HF/AlN(10-10) with Al–F capping on every top Al and N–H capping on every top N, adsorbed without dissociation, 1.08/nm² by r2SCAN+rVV10 → minimum H···F distance of the F–H···F hydrogen bonds donated by the adsorbate 1.79 Å, largest change in F–H bond distance upon adsorption 0.018 Å
tBuNH2 adsorbed on β-Si3N4(0001) with 6.0 NH2 and 6.0 NH per nm², coverage 0.67 per nm², intact by r2SCAN+rVV10 → minimum H···N distance of the N–H···N hydrogen bonds donated by the adsorbate 2.04 Å
EtSH adsorbed on α-cristobalite SiO2(101) with 2.4 OSiMe3 and 2.4 OH per nm², adsorbed without dissociation, 0.61/nm² by r2SCAN+rVV10 (remark: one of several forms of this termination) → S-H(ads)···O hydrogen bond length (shortest, H···O) 2.23 Å
COS precursor or gas species adsorbed on hydroxylated anatase TiO2(001), terminal OH site density 4.7/nm², adsorbed without dissociation, 0.78/nm² by r2SCAN+rVV10 (remark: the real surface's reconstruction is left out) → d_min(H···O) for O-H···O hydrogen bonds donated by the surface 2.09 Å, largest change in S–C bond distance upon adsorption -0.004 Å, largest change in C–O bond distance upon adsorption 0.003 Å
iPrNH2 adsorbed on hydroxylated α-Al2O3(0001), with 15.3 bridging OH per nm², coverage 0.73 per nm², intact by r2SCAN+rVV10 → shortest O-H···N hydrogen bond length, from surface H to acceptor N 1.91 Å
adsorbed HF on an unsupported MoSe2 monolayer, adsorbed without dissociation, 0.66/nm² by r2SCAN+rVV10 → F-H(ads)···Se hydrogen bond length (shortest, H···Se) 2.42 Å, largest change in F–H bond distance upon adsorption 0.008 Å
EtI adsorbed on TiN(111), with a full layer of O in the places of the next N, and H on one O in three, adsorbed without dissociation, 1.08/nm² by r2SCAN+rVV10 (remark: an idealized termination) → shortest O-H···I hydrogen bond length, from surface H to acceptor I 2.51 Å, largest change in I–C bond distance upon adsorption 0.011 Å, largest change in C–H bond distance upon adsorption 0.002 Å, largest C-C bond length change, adsorbed minus free molecule -0.001 Å
HCl adsorbed on GaN(0001), with three F for every four top Ga atoms, coverage 0.95 per nm², intact by r2SCAN+rVV10 (remark: the slab has an unscreened polarization field; at best metastable, as a reacted form is lower in r2SCAN+rVV10) → Cl-H(ads)···F hydrogen bond length (shortest, H···F) 1.95 Å, largest change in Cl–H bond distance upon adsorption 0.008 Å
Co(CO)3(NO) adsorption on OH- and H-covered Si(100)-2×1, one OH and one H per dimer, all OH on the same side of the row, adsorbed without dissociation, 0.85/nm² by r2SCAN+rVV10 (remark: at best metastable, as a reacted form is lower in r2SCAN+rVV10) → d_min(H···O) for O-H···O hydrogen bonds donated by the surface 2.10 Å
trimethyl(pyrrolidino)silane adsorbed on 4H-SiC(0001), with one OH on each top Si atom, adsorbed without dissociation, 1.02/nm² by r2SCAN+rVV10 (remark: an idealized termination) → shortest O-H···N hydrogen bond length, from surface H to acceptor N 1.91 Å, largest change in Si–N bond distance upon adsorption 0.033 Å, largest change in C–N bond distance upon adsorption 0.030 Å